Computed values

formula & symmetry & case & theory & remark & result \\
\hline
tetragonal Pt$_{3}$LuB & P4mm & - & PET-OMAD-S (machine-learned potential) & - & formation enthalpy -0.8 eV atom⁻¹ \\
orthorhombic PtBa$_{2}$O$_{4}$ & Pbam & - & SevenNet-l3i5 (machine-learned potential) & - & formation enthalpy -1.7 eV atom⁻¹ \\
rhombohedral Ag$_{4}$SrP$_{2}$ & R-3m & - & PBEsol & - & bulk modulus B 78 GPa \\
orthorhombic InLiSSe & I2$_{1}$2$_{1}$2$_{1}$ & - & SevenNet-0 (machine-learned potential) & without LO-TO splitting & maximum zone-center phonon frequency (no LO-TO splitting) 289 cm⁻¹ \\
tetragonal CuPd$_{3}$ & P4/mmm & - & PBEsol & - & mean density of states in a window of roughly ±0.4 eV centred on E$_{F}$ 1.377 states/eV per atom; max. Γ phonon freq. (computed cell) 240.1 cm⁻¹ \\
MnCo2Pd & P4mm & at 9 GPa & PBEsol & - & volume 12 A^3/atom \\
rhombohedral Li$_{2}$HfCl$_{6}$ (lithium hafnium chloride) & R-3 & -2% axial strain in the [11-20] direction & HSE06+D3 & without LO-TO splitting & maximum zone-center phonon frequency (no LO-TO splitting) 338 cm⁻¹ \\
tetragonal Ga$_{6}$P$_{3}$As$_{2}$Sb & P-4m2 & - & PBEsol & doubtful & average high-frequency dielectric constant 13.08; Tr(κ$_{L}$)/3 at 300 K 22.52 W/(m K); lattice thermal conductivity perpendicular to the c axis at 300 K 26.01 W/(m K); phonon thermal conductivity along the c-axis at 300 K 15.53 W/(m K); κ$_{l}$,avg (300 K, no isotope scattering) 23.00 W/(m K); n$_{∞}$ (orientational average) 3.616 \\
trigonal YLiS$_{2}$ & P-3m1 & - & PET-OMAD-S (machine-learned potential) & - & volume 20 A^3/atom \\
Mg3Hg3Se2S4 & Cm & on the lattice of Cd3Hg3Se2S4 & PBEsol & - & lowest zone-centre optic mode frequency (negative when imaginary) 28.08 cm⁻¹ \\
trigonal Sn$_{3}$Ti$_{2}$S$_{7}$Se$_{3}$ & P3m1 & - & HSE06+D3(BJ) & - & theoretical E$_{g}$^dir 0.889 eV \\
Mg2SiGeP3Bi & P1 & - & PBEsol & - & volume 24 A^3/atom \\
tetragonal Al$_{3}$NiPtCu & P4mm & - & vdW-DF3-opt2 & - & mean density of states in a window of roughly ±0.2 eV centred on E$_{F}$ 0.297 states/eV per atom \\
hexagonal V$_{3}$C$_{2}$Si & P6$_{3}$/mmc & - & r2SCAN+SOC & - & mean density of states in a window of roughly ±0.4 eV centred on E$_{F}$ 0.674 states/eV per atom \\
Cd3Zn3SeTe5 & P3m1 & at 2 GPa & HSE06 & - & theoretical E$_{g}$^dir 1.201 eV \\
cubic ordered Cd$_{0.75}$Zn$_{0.25}$O & P-43m & under biaxial strain of +1% in the (110) plane & r2SCAN+D3(BJ)-ATM & - & energy difference ΔE with respect to the unstrained lattice 1.191 meV atom⁻¹; average in-plane stress (tensile positive) 1.307 GPa \\
orthorhombic Mo$_{4}$WNb & Cmmm & - & PBEsol & - & bulk modulus B 272 GPa \\
tetragonal In$_{4}$CuAg & P4/mmm & - & LDA (VWN) & - & mean density of states in a window of roughly ±0.2 eV centred on E$_{F}$ 0.360 states/eV per atom \\
calcite CaCO3 & R-3c & +2.25% biaxial strain in the (10-10) plane & evGW0@r2SCAN & - & theoretical E$_{g}$^dir 8.651 eV \\
tetragonal RhScMg & I4mm & - & HSE06 & - & lowest zone-centre optic mode frequency (negative when imaginary) 183.0 cm⁻¹ \\
SrCuGe2Si & I4mm & - & SevenNet-0 (machine-learned potential) & without LO-TO splitting & maximum zone-center phonon frequency (no LO-TO splitting) 298 cm⁻¹ \\
tetragonal Lu$_{2}$SbO$_{2}$ & I4/mmm & - & HSE06 & - & formation enthalpy -2.8 eV atom⁻¹ \\
orthorhombic HfAg$_{2}$Se$_{3}$ & Imm2 & - & PBEsol & - & theoretical E$_{g}$^dir 1.272 eV \\
hexagonal CaSr$_{2}$I$_{6}$ & P-62m & - & r2SCAN+D3(BJ)-ATM & - & average high-frequency dielectric constant 4.403; n$_{∞}$ (orientational average) 2.098; signed birefringence (n$_{ε}$ − n$_{ω}$) -0.032 \\
tetragonal InLa$_{2}$CaS & P4/mmm & - & SevenNet-0 (machine-learned potential) & - & formation enthalpy -1.0 eV atom⁻¹ \\
KGeO2H & Cmcm & - & PBEsol & - & m$_{e}$* 0.80 m0 \\
tetragonal Cu$_{2}$ScGdO$_{2}$Te$_{2}$ & P4mm & - & PBEsol & - & lowest zone-centre optic mode frequency (negative when imaginary) 49.54 cm⁻¹ \\
tetragonal NiTa & P4/nmm & - & PBEsol & - & product of resistivity and electron mean free path, averaged over directions 10.20 10⁻¹⁶ Ω m²; basal-plane ρλ 9.060 10⁻¹⁶ Ω m²; ρ$_{0}$ × λ (∥ c) 13.61 10⁻¹⁶ Ω m²; polycrystalline Poisson's ratio ν (Hill average) 0.332; aggregate compressional wave velocity V$_{P}$ 4.949 km s⁻¹; speed of sound (shear waves, polycrystal) 2.480 km s⁻¹ \\
tetragonal Y$_{2}$SiSe & P4/mmm & - & PBEsol & - & lowest zone-centre optic mode frequency (negative when imaginary) 98.86 cm⁻¹ \\
tetragonal MgZn$_{2}$Nb & P4/mmm & - & optB86b-vdW & - & formation enthalpy -0.1 eV atom⁻¹ \\
tetragonal Co$_{3}$V$_{2}$ & I4/mmm & at a pressure of 4 GPa & AM05 & - & magnetic moment 0.4 μ_B/atom \\
cubic TaBaO$_{3}$ & Pm-3m & - & PBEsol & - & electron-phonon mass enhancement parameter λ 0.216; electron mean free path at 300 K 17.19 nm \\